Calculated properties

Within LDA+U, Rb2FeRuO6 in R3m, #160 is found to have a net magnetic moment of 0.32 μB/atom.
Within r²SCAN50, LiTaIrAl in F-43m, #216 is found to have a calculated smallest direct gap of 4.194 eV.
Within DFT-r2SCAN, Zr2Nb2SnGe in Cmcm, #63 is found to have a mean distance from Ge to its 9 nearest neighbours of 2.859 Å.
CsMgAuSe2 in Cmme, #67 was studied in DFT-PBEsol, where its volume equals 28.8 Å³/atom.
Within DFT (LDA), Mg2Cd2Se2TeS in P1 (remark: doubtful: it includes the strain energy of another functional's geometry) is found to have an energy of mixing from MgCdSeTe and MgCdSeS in the Cc structure of 12.51 meV/atom.
AlB3N4 in Cm, #8 (under uniaxial strain of -0.8% in the [100] direction) was studied in vdW-DF-C09, where its volume equals 8.5 Å³/atom.
TaTiW3 in I4mm, #107 was studied in rev-vdW-DF2, where its calculated band gap equals 0.00 eV.
Within DFT-PBEsol, NiSiGe in Pmn21, #31 (in the unit cell of PtSiGe) (remark: without LO-TO splitting) is found to have a highest zone-center phonon frequency of 301 cm-1.
Within DFT-HSE06, Ga2PbTe4 in C2/m is found to have a formation energy of -0.31 eV/atom.
Within DFT-r2SCAN, LiRhSe2 in R3m is found to have a formation energy of -0.84 eV/atom.
Ir2CdAl in P4/mmm, #123 was studied in vdW-DF3-opt2, where its formation energy equals -0.38 eV/atom.
Within DFT (LDA), SrNiBr6 in R-3m, #166 (remark: doubtful: it relaxed to a cell whose proportions differ from the given one's by over 8%) is found to have a lowest optical phonon at the zone centre (negative if imaginary) of -41.09 cm⁻¹.